DFT results

According to PBE, monoclinic HfNb2MoN4 in Cm, No. 8 has a calculated VBM–CBM gap of 0.00 eV. According to SevenNet-0+D3(BJ) (machine-learned potential), trigonal ordered In0.75Ga0.25Se0.75S0.25 in P3m1, No. 156 (remark: without LO-TO splitting) has a maximum zone-center phonon frequency (no LO-TO splitting) of 272 cm⁻¹.